Computed values

Calculations on an N atom (in C6H16NSi; bonded to 2 C and Si; accepting an H bond from O) of the adsorbed product of the step O-H* + SiMe3(NEt2) → O-SiMe2(NEt2)* + CH4 on OH-terminated α-cristobalite SiO₂(101) bearing 4.9 single Si–OH groups per square nanometer (adsorbed at an areal density of 0.61/nm²) with r2SCAN on r2SCAN+rVV10 geometries (remark: the product may have lower forms) yield a ground-state Bader charge of N of -1.49 e, a Bader charge of N with the core hole (hole charge included) of -1.32 e and a Bader electron gain ΔN of the adsorbate in response to core ionization (overestimates the transferred charge) of 0.13. Calculations on interstitial H in amorphous InGaZnO4 of low density (4.75 g/cm³) (168-atom sample no. 7, Fermi level at the conduction band minimum, against ½H2) with HISS (remark: a learned potential made the glass; not checked against measurements; includes a lasting rearrangement of the glass) yield a formation energy of a hydroxyl with two nearby trapped electrons at the most stable site in charge state -1 of -0.92 eV.